According to LC-ωPBE-D3(BJ)/SMD//B3LYP-D4 with no outer waters, the aqueous conversion of [Ni(OH)3(H2O)3]⁻ (distorted octahedral, triplet) to [Ni(OH)3(H2O)2]⁻ (square pyramidal, triplet) (water in the balanced reaction taken as liquid) (remark: not checked against measurements) has a ΔG°(25 °C) of -10.1 kJ/mol.